First-principles data

- TiCr4Al (F-43m): DFT (r2SCAN) dNN(Cr–Cr) 2.38 angstrom, nearest-neighbour bond length d(Cr–Al) 2.80 angstrom, nearest-neighbour bond length d(Ti–Cr) 2.81 angstrom